DFT results

We ran HSE06 on r²SCAN geometries on an O atom (neighbours Zn at 1.92 Å (which has 4 O), Zn at 1.98 Å (4 O), Zn at 2.04 Å (4 O), Zn at 2.14 Å (4 O); 2.38 Å from the defect) at an O vacancy holding two H (charge 0; as two H on metals; the missing O was bonded to 4 Zn; nearest metals Zn at 1.7 Å, Zn at 2.0 Å, Zn at 2.5 Å, Zn at 3.1 Å and Zn at 3.4 Å) in amorphous oxide of In and Zn in the atomic ratio 1:3 (remark: such values missed their lab check; a learned potential made the glass; includes a lasting rearrangement of the glass; the sign means little, as η is near 1) and found that its quadrupole coupling C_Q of ¹⁷O is -2.85 MHz and its field-gradient asymmetry η is 0.98.
When the NiCl2 adsorbate on the Al/Ni-terminated NiAl(110) slab with a pre-existing Ni adlayer of 22.4 atoms nm⁻² (slab cell with a surface area of 0.94 nm²) is calculated with rev-vdW-DF2 (remark: the surface itself rearranges; the layer rearranges into a higher form than its reference, and a lower one may exist; an adsorbed state may be short-lived), the net Bader charge on the adsorbate is -0.60 e, the work function change on adsorption is 0.06 eV and the highest harmonic wavenumber of the adsorbate is 291 cm-1.
When a palladium dopant on a dysprosium site in dysprosium oxide (Dy$_2$O$_3$) (Ia$\bar{3}$, no. 206) (on the 8a site with 6 O neighbours at a mean 2.28 Å) is calculated with DD-RSH-CAM (remark: a charge may not be stable), the zero phonon line (electron capture at charge 0) is 3.65 eV, the relaxation energy (electron capture at charge 0) is 1.62 eV, the mean phonon energy (electron capture at charge 0) is 66 meV, the lower bound on the Huang Rhys factor (electron capture at charge 0) is 24.7, the classical barrier to nonradiative capture (electron capture at charge 0) is 0.63 eV and the emission peak if radiative (electron capture at charge 0) is 2.03 eV.
When antipolar orthorhombic (Pbca) Hf0.5Zr0.5O2 with Ga on 12.5% of the cation sites and compensating vacancies on 3.12% of the O sites (clamped to the polar phase's (111) plane at -2% biaxial strain, in its own lowest orientation, one quasi-random Hf14Zr14Ga4O62 cell) is calculated with r²SCAN+rVV10 (remark: not checked against measurements; the monoclinic phase is strongly distorted), the energy relative to the monoclinic film is 13.8 meV per formula unit.
When the band of the antisymmetric deformation of CH3 bonded to C (2 modes per cell) at the reacting site after the step Pt(MeCp)Me3 → Pt(MeCp)Me2* + Me* on Ru(0001), with a quarter layer of O in hcp hollows (2×2) (1.0 nm² cell) is calculated with r²SCAN+rVV10 (remark: such values missed their lab check in r2SCAN+rVV10; the product may have lower forms), the harmonic wavenumber of the band's lowest mode is 1470 cm-1 and the harmonic wavenumber of the band's highest mode is 1482 cm-1.
When the reaction S-H* + Si2Cl6 → S-Si(SiCl3)Cl2* + HCl (first ligand exchange; SiCl3 = trichlorosilyl) on zinc-blende ZnS(110), with one H2S for each top Zn, a third of them split into SH and H (1.22 nm² cell) is calculated with transition-state theory on rev-vdW-DF2//r²SCAN+rVV10 (remark: r2SCAN+rVV10 missed its lab check on barriers; the reference surface relaxed to a lower form), the log10 of the rate constant of crossing the barrier in s⁻¹ (from the adsorbed state, 300 °C) is 6.3 and the log10 of the rate constant of crossing the barrier in s⁻¹ (from the adsorbed state, 400 °C) is 7.0.
When inward N diffusion at stepped Rh(211) (adsorbed nitrogen at 5.6 atoms per nm² (4 per cell), only the most loosely bound atom leaving the adlayer, from its most favorable surface site to its most favorable site at most 2.15 Å below the surface) is calculated with BEEF-vdW + harmonic transition-state theory on rescaled rev-vdW-DF2 geometries and vibrations (remark: not checked against measurements; metastable, as a structure with two adatoms bonded lies lower), the log10 of the rate constant in s⁻¹ (200 °C) is 3.1, the log10 of the rate constant in s⁻¹ (300 °C) is 4.7 and the log10 of the rate constant in s⁻¹ (400 °C) is 5.9.
When an O atom (bonded to 3 Ga; 2.97 Å from the defect) at an O vacancy (charge +2; the missing O was bonded to 3 Ga; nearest metals Ga at 2.3 Å, Ga at 2.3 Å, Ga at 2.5 Å, Ga at 3.1 Å and Ga at 3.1 Å) in a-Ga2O3 is calculated with HSE06 on r²SCAN geometries (remark: such values missed their lab check; a learned potential made the glass), the quadrupole coupling C_Q of ¹⁷O is 6.05 MHz.
We ran r²SCAN+rVV10 on Sr adatom on a free-standing 1H-WS2 monolayer with two neighbouring V_S2 column vacancies, top and bottom S missing in each (remark: this method missed its lab check) and found that its binding energy (at its deepest site, against the free atom, positive if bound) is 4.19 eV, its energy relative to the free atom (at the transition state for passing through) is 0.84 eV, its energy relative to bulk Sr (at its deepest site) is -2.21 eV, its energy relative to bulk Sr (at the transition state for passing through) is 2.82 eV, its energy relative to an adatom on the pristine sheet (at its deepest site) is -2.94 eV and its energy relative to an adatom on the pristine sheet (at the transition state for passing through) is 2.10 eV.
We ran PBE0-D3(BJ)//ωB97X-D3(BJ) on the gas-phase abstraction ScCp2Cl + GeH3 → ScCp2 + GeH3Cl (remark: the same calculation in ωB97M-V missed its lab check on transition metals' reaction enthalpies) and found that its reaction enthalpy at 298 K is 73.2 kJ/mol.
We ran r²SCAN on H_O (one H on an O site) in amorphous Ga-Sn-Zn oxide with Ga:Sn:Zn = 1:2:4 (site-averaged value) (remark: a learned potential made the glass; not checked against measurements; leaves out levels buried in the valence band, so may be too shallow; some of its traps are shallow in r2SCAN, and may ionise in a larger cell) and found that its filled Kohn-Sham defect level relative to the conduction band minimum (charge -1) is -0.45 eV.
We ran r²SCAN+rVV10 on the etch step CF4(g) → CF3 (on 2 Ti) + F (on 1 Ti) (CF4 breaking its C-F bond) on clean TiN(100) (1.16 nm² slab cell) and found that its F-C distance at the transition state (a bond that the reaction breaks) is 1.72 Å and its lower bound on the transition state's imaginary frequency is 591 cm-1.
We ran r²SCAN ΔSCF on an added Si atom (bonded to 3 N at 1.78 to 1.86 Å and 2 O at 1.83 to 1.86 Å; in the electrode's outer plane that the polarization points towards) at Si on Ti's site (in the electrode's outer plane that the polarization points towards) in a stack of orthorhombic Hf0.5Zr0.5O2 between TiN(111) electrodes with 5.6 more O per nm² (remark: atoms' shifts narrowly missed their lab check; one small model of the interface; the oxide has a head-to-head domain wall; the oxide's binding energies are probably too high) and found that its core-level Si 2p binding energy (from the Fermi level, calibrated to one measured line) is 102.38 eV.
When SiHCl3 adsorbed on the Br-precovered Si-terminated C54-TiSi2(111) surface (8.8 Br/nm²) (slab cell with a surface area of 1.36 nm²) is calculated with rev-vdW-DF2 (remark: this method missed its lab check on clean surfaces; the surface itself rearranges; the layer has a lower arrangement that the search missed; the search may have missed a lower arrangement of the layer; may include a further rebuilding of the surface; the layer is metastable), the adsorption energy (negative if bound) is -0.37 eV.
When an O atom (bonded to 1 In, 1 Ga and 2 Zn; 2.81 Å from the defect) at an O vacancy with one H 2.5 Å away (charge -1; as H on metal; the missing O was bonded to 2 In, 1 Ga and 1 Zn; the metals nearest to the vacant site are In at 1.8 Å, In at 1.9 Å, In at 2.7 Å, In at 3.3 Å and Ga at 3.6 Å) in a-In–Ga–Zn–O with cation ratio In:Ga:Zn = 5:1:3 is calculated with r²SCAN (remark: such values missed their lab check; a learned potential made the glass; it may ionize in a larger cell; metals trap two of the electrons, and in HSE06 such forms are almost never as stable as charge +1; the sign means little, as η is near 1), the quadrupole coupling C_Q of ¹⁷O is -2.24 MHz and the field-gradient asymmetry η is 0.96.
When an O atom (bonded to 2 In and 2 Zn; 2.96 Å from the defect) at an O vacancy (charge 0; the missing O was bonded to 3 In and 1 Zn; nearest metals In at 2.0 Å, In at 2.1 Å, Zn at 2.5 Å, In at 2.7 Å and Zn at 2.9 Å) in a-In–Ga–Zn–O with cation ratio In:Ga:Zn = 3:1:1 is calculated with r²SCAN (remark: not checked against measurements; a learned potential made the glass; it may ionize in a larger cell; with the core hole its sign may differ), the initial-state O 1s binding-energy shift (relative to its element's mean in the defect-free film) is 0.04 eV and the initial-state O 1s binding-energy shift (relative to the same atom without the defect) is 0.12 eV.